Calculations on Ca on Al's site next to S on N's site in wurtzite AlN (P63mc) (in its lowest form at each charge) with DD-r2SCAN (remark: not checked against measurements) yield a lowest principal elastic dipole moment at charge +1 and E_F = E_v (positive sign: defect expands the lattice) of 32.1 eV, an intermediate principal component of the defect elastic dipole in charge state +1, Fermi energy at the valence-band maximum, positive for a defect that expands the host of 32.2 eV and a maximum principal elastic dipole, charge +1, E_F − E_VBM = 0 (positive for expansion) of 33.4 eV.
Calculations on Mo on Si's site in 3C-SiC (F-43m) (net spin 0 μB at charge +2 and 1 μB at charge +1) with r²SCAN (remark: such values missed their lab check) yield a Franck–Condon energy E_FC in final charge state +2, from the ground-state geometry of initial charge state +1 of 0.29 eV, a HR factor, q = +2, starting at the q = +1 geometry of 3.4, a 1D effective phonon energy ħΩ, charge +2, +2/+1 CCD of 77 meV, a Franck–Condon energy E_FC in final charge state +1, from the ground-state geometry of initial charge state +2 of 0.30 eV, a HR factor, q = +1, starting at the q = +2 geometry of 3.5 and a 1D effective phonon energy ħΩ, charge +1, +2/+1 CCD of 77 meV.
With ωB97M-V/SMD//B3LYP-D4, we obtain for the aqueous cleavage of the Si-N bond of SiF3-NHBH2 (a cluster model of SiBN) by HF with H3O⁺ (3 further explicit waters, etchant at 1 mol/L, its parts already together, associative path) (remark: this method missed its lab check; in ωB97M-V/SMD it lies below a neighboring minimum, so is no barrier from that side) a G_rel of the 3rd TS (Si-N bond-breaking step, T = 25 °C, zero at isolated reactants) of 9.5 kJ/mol.
Calculations on an O vacancy with added 2 H near the interface of Al2O3 on Ga-terminated GaAs(001) (0.1 Å into the amorphous Al2O3 from interface 1, the upper cation-terminated (001) face of GaAs against Al2O3) with HSE (remark: one site in one model) yield a net spin magnetic moment in charge state +2 of 0.00 μB.
With ωB97X-D3(BJ), we obtain for the TS for gas-phase protolytic ligand exchange between RhCl3 and CH3C(O)OH forming Rh(CH3C(O)O)Cl2 with release of HCl (via the spin-triplet route) a H···Cl separation in the nascent bond of 1.42 Å and a BO_Mayer(H–Cl) of the forming bond of 0.69.
Calculations on the antipolar Pbca phase of Hf0.5Zr0.5O2 with Sc substituted on 12.5% of the cation sites and 3.12% of the O sites vacant for charge compensation (coherent with the (001) plane of the polar phase at 0% biaxial strain, in its own most stable orientation, one SQS supercell (Hf14Zr14Sc4O62)) with GGA-PBEsol (remark: not checked against measurements) yield a total energy relative to the ferroelectric orthorhombic (Pca2_1) film of -3.9 meV per formula unit.
With r²SCAN, we obtain for Sn on Ga's site at the As core of the 30° Shockley partial in GaAs (F-43m) (Burgers vector 1/6⟨112⟩, line along ⟨110⟩, glide plane (111), core structure: glide set, with its core atoms paired along the line, one defect per 16.0 Å of line) (remark: not checked against measurements; includes the potential of a charged line, which depends on the cell) a charge transition level ε(+1/-1) at the dislocation core, relative to the bulk VBM of 0.40 eV.
Calculations on the Ca–vacancy complex (Ca_Zr–V_O) in monoclinic O2Zr (P2_1/c) (charge -1, spin 1/2, on the O site with 3 Zr at a mean 2.09 Å, about C1 symmetry, nucleus: Zr with 7 O at 2.06 to 2.27 Å, 3.4 Å from the atom with the most spin) with HSE (remark: hardly checked against measurements for such a metal; much of the isotropic part may be the PAW potential's error; the isotropic part is numerically unsure by about 3 MHz; the orbital term is left out, and may be large; the isotropic part lacks core polarization) yield a ⁹¹Zr Fermi contact term A_iso of -9.36 MHz.
With ωB97M-V/SMD//B3LYP-D4, we obtain for Si nitride Si-N bond cleavage by H2F3⁻ (Si(OH)2F-NHSiH3 cluster, aqueous phase) (associative pathway, 3 additional explicit waters, etchant concentration 1 mol/L) (remark: this method missed its lab check; ωB97M-V's Si-N barriers are far below those from measured etch rates) a ΔG‡ at 25 °C (maximum rise in G from the reactants or any prior minimum) of 41.4 kJ/mol, a base-10 logarithm of the per-bond Eyring rate in s⁻¹ at 25 °C and an etchant concentration of 1 mol L⁻¹ of 5.5 and a decimal logarithm of the second-order Eyring rate coefficient per bond in dm³ mol⁻¹ s⁻¹ at 25 °C and infinite dilution of 5.5.
With rev-vdW-DF2, we obtain for a single platinum solute atom on a substitutional site 4.4 Å below the (10-11) surface of ruthenium a Δz of Pt from the topmost clean-surface atoms (positive outward) of -4.36 Å, a Pt off-centering distance of 0.01 Å, a nearest-neighbor Pt–Ru distance of 2.67 Å, a Pt Bader charge of -0.49 e and a largest host-lattice atomic displacement u_max of 0.06 Å.
Calculations on a surface O atom (bonded to 2 Hf, and to Hf of the adsorbate; 0.6 Å below the adsorbate-free surface's top heavy atom; one of 2 alike) beside the adsorbed product of the step O-Hf(C5H5)(NMe2)2* + H2O → O-Hf(C5H5)(NMe2)(OH)* + HNMe2 (earlier: HfCp(NMe2)3 binds at O-H and loses NMe2 as HNMe2) on OH-terminated m-HfO2(001) (7.6 bridging OH nm⁻²) (at a coverage of 0.95/nm²) with r2SCAN ΔSCF on r2SCAN+rVV10 geometries (remark: its lab check passed, but had no case like this; the product may have lower forms) yield an O 1s core ionization energy (relative to the vacuum level of the surface with no adsorbate, calibrated using one experimental peak) of 535.02 eV, a binding energy offset of the oxygen 1s photoemission peak from the substrate's own peak of -0.28 eV, an initial-state term of ΔE_B(O 1s) relative to the substrate line of -0.29 eV and a final-state (screening) contribution to the O 1s binding energy shift from the substrate line of 0.01 eV.
Calculations on polar orthorhombic (Pca21) ZrO2 with La on 6.25% of the cation sites and Ta on 6.25% of the cation sites ((001) thin film, 0% epitaxial strain, one Zr28La2Ta2O64 SQS supercell, lowest unconstrained path found for ferroelectric switching of 32 f.u.) with HSE06 on r2SCAN+rVV10 geometries (remark: not checked against measurements) yield an energy barrier for polarization reversal of 17.4 meV per formula unit.
With rev-vdW-DF2, we obtain for the reaction AlH(Me-amd)* → Al(Me-amd)* + H* on Al-terminated Ni2Al3(10-11) (Me-amd: N,N'-dimethylacetamidinate) a transition-state Al–H bond length for the bond being broken of 2.72 Å, a magnitude of the TS imaginary frequency with the slab atoms held fixed of 473 cm^-1, a net Bader charge of the adsorbate at the transition state of -2.56 e and a ZPE correction to E_a,fwd of -0.06 eV.
With r2SCAN+rVV10, we obtain for a surface N atom (bonded to 3 Ga, and to C of the adsorbate; 0.1 Å below the adsorbate-free surface's top heavy atom) beside intact adsorbed CoCp(CO)2 on clean (10-10)-oriented GaN surface (at a coverage of 1.01/nm²) a shortest N–Ga bond of 1.97 Å, a largest bond length d(N–Ga) of 2.00 Å and a N–C bond length to the adsorbate of 1.38 Å.
Calculations on a surface Ti atom (bonded to 5 N, and to O of the adsorbate; 0.2 Å above the adsorbate-free surface's top heavy atom) beside the adsorbed product of the step Ti(OiPr)4 → Ti(OiPr)3* + OiPr* on clean (100)-oriented TiN surface (at a coverage of 0.86/nm²) with r2SCAN ΔSCF on r2SCAN+rVV10 geometries (remark: its lab check passed, but had no case like this; not fully relaxed in its magnetic state; the product may have lower forms) yield a binding energy offset of the titanium 2p3/2 photoemission peak from the substrate's own peak of 0.21 eV, an initial-state term of ΔE_B(Ti 2p3/2) relative to the substrate line of 0.72 eV and a final-state (screening) contribution to the Ti 2p3/2 binding energy shift from the substrate line of -0.51 eV.
Calculations on P replacing Se (P_Se) in ordered Mg0.5Zn0.5Se (P-4m2) (ordered compound, μ_i set to the pure elements) with r2SCAN+rVV10 with HSE06 band edges (remark: not checked against measurements) yield a formation energy with the Fermi level at midgap of 2.21 eV and a stable charge state q at midgap E_F of -1 e.